{"formula": "fcc Au grain boundary (Σ21, symmetric tilt, plane (4-21), rotation axis [11-2])", "xc": "GGA-PBEsol", "remark": "the same calculation in r2SCAN missed its lab check", "interfacial energy of the grain boundary [J/m^2]": 0.516}
{"formula": "CHNH2(ads) → NH2(ads) + CH(ads) on Ni(111)", "xc": "rev-vdW-DF2", "C-N separation at the saddle point for the dissociating bond [Å]": 2.09, "magnitude of the imaginary frequency at the transition state in the rigid-slab approximation [1/cm]": 394, "Bader charge on the adsorbate in the transition state (net) [e]": -0.51, "ΔZPE‡ (forward) [eV]": -0.10}
{"formula": "OH-terminated amorphous Al2O3 (7.2 OH nm⁻²)", "case": "H2 adsorbed on a full inhibitor layer of methanethiol (bound by MeSH + OH* → CH3S* + H2O; 4.5 per nm²), 1.11 nm² cell", "xc": "transition-state theory on rev-vdW-DF2//r²SCAN+rVV10", "remark": "r2SCAN+rVV10 missed its lab check on layers' densities and losses; one patch of a glass that a learned potential made; the slab has a lower form", "Arrhenius activation energy E_a,des for desorption of the intact molecule, T = 250 °C [eV]": 0.01, "log10 of the molecular desorption rate constant in s⁻¹ at 150 °C": 12.8, "log10 of the molecular desorption rate constant in s⁻¹ at 250 °C": 12.8, "log10 of the molecular desorption rate constant in s⁻¹ at 350 °C": 12.8, "log10 of the molecular desorption rate constant in s⁻¹ at 450 °C": 12.8}
{"formula": "monoclinic HfO2", "sg": "P21/c", "case": "Li on Hf's site, in its lowest form at each charge", "xc": "r²SCAN", "remark": "not checked against measurements", "V_rel (q = -3, E_F = VBM) [Å^3]": 6.9, "relaxation volume of the defect with charge -3, electron chemical potential at the CBM [Å^3]": 4.3, "formation energy shift per percent of tensile biaxial (001) strain, q = -3, at E_F = E_V [meV/%]": -140, "formation energy change per unit tensile strain under [100] uniaxial stress, q = -3, E_F at the valence band maximum [meV/%]": -149}
{"formula": "clean Cu(111) surface", "case": "N atom (bonded to H and 2 C) of intact adsorbed imidazole, coverage 1.14 per nm²", "xc": "r²SCAN ΔSCF on r²SCAN+rVV10 geometries", "remark": "not checked against measurements", "initial-state part of the N 1s shift (relative to N bonded to H and 2 C in gaseous imidazole, after adding the adsorbate-free surface's work function) [eV]": 2.11}
{"formula": "single Ta atom on freestanding monolayer 1H-WS2 with an O_S substitutional defect in the upper face", "xc": "RPBE on r²SCAN+rVV10 geometries", "remark": "the same calculation in r2SCAN+rVV10 missed its lab check", "energy at the penetration transition state, referenced to the free atom [eV]": 0.51, "energy relative to an adatom on the pristine sheet at the transition state for passing through [eV]": 2.05}
{"formula": "reaction SiOH* → OH* + Si* on Si-terminated hexagonal MoSi2(10-11)", "xc": "optB88-vdW//rev-vdW-DF2", "remark": "not checked against measurements", "energy of reaction with all species adsorbed separately [eV]": -0.16}
{"formula": "LiRh3", "sg": "Imm2", "case": "r2SCAN structure, axes a < c < b", "xc": "LAK", "a-axis ρ₀λ figure of merit in the constant-mean-free-path approximation [×10⁻¹⁶ Ω m²]": 4.62, "product of bulk resistivity and electron mean free path for current along b, with constant mean free path [×10⁻¹⁶ Ω m²]": 10.4, "ρ₀λ product along c (constant mean free path approximation) [×10⁻¹⁶ Ω m²]": 6.67, "product of bulk resistivity and electron mean free path ρ_0λ (constant λ, conductivity averaged over directions) [×10⁻¹⁶ Ω m²]": 6.49}
{"formula": "bulk ZrF4", "sg": "C2/c", "case": "etch reaction ZrF4(s) + 4 HBr(g) → ZrBr4(g) + 4 HF(g)", "xc": "r²SCAN+rVV10", "overall reaction energy, normalised to the number of atoms removed [eV]": 3.28}
{"formula": "silicon", "case": "monovacancy next to hydrogen in an interstitial position, net spin 1 μB at charge 0 and 2 μB at charge -1", "xc": "HISS", "remark": "the spin is unsure", "ΔQ (0/-1) [amu^½ Å]": 3.76, "maximum ionic displacement between the 0 and -1 charge states [Å]": 0.31}
{"formula": "Si3Ge in the P-4m2 structure with 1.56% substitution of Ge by B (1.9×10²⁰ cm⁻³)", "case": "ordered alloy, periodic array of neutral dopants, at the undoped r2SCAN lattice, no spin-orbit coupling", "xc": "r²SCAN", "remark": "not checked against measurements", "change in VBM energy due to doping, with the host atom cores as reference [eV]": 0.020, "unfolded spectral weight of the valence band maximum [%]": 99, "percentage contribution of boron to the valence band maximum (VBM) [%]": 0.7, "change in CBM energy due to doping, with the host atom cores as reference [eV]": 0.020, "spectral weight retained by the conduction band edge [%]": 99, "projection of the CBM state onto B [%]": 0.2}
{"formula": "reaction Al(CH2CHCH2)(N(CH3)2)2* → Al(N(CH3)2)2* + CH2CHCH2* on Al/Co-terminated CoAl(110)", "xc": "harmonic transition-state theory on RPBE//rev-vdW-DF2", "log10 k_b (s⁻¹ per site, unit coverages) at 300 °C": 5.1, "log10 of the reactive sticking probability at 300 °C": -2.4}